Simulation summary

DD-PBE0 on HSE06 geometries gives Ru(Ti) in tetragonal strontium titanate in #140 (charge +1, spin 3/2, about C1 symmetry, nucleus: Ru with 6 O at 1.90 to 1.96 Å, part of the defect and with the most spin) (remark: not checked against measurements; some of the distortion may be the host's own) a ¹⁰¹Ru NQCC (eQV_zz/h) of -4.97 MHz.
r²SCAN on HSE06 geometries predicts that Ru(Al) in alpha-alumina in #167 (charge 0, spin 1/2, about C3 symmetry, nucleus: Ru with 6 O at 2.00 to 2.03 Å, part of the defect and with the most spin) (remark: not checked against measurements) has a ¹⁰¹Ru NQCC (eQV_zz/h) of 203 MHz.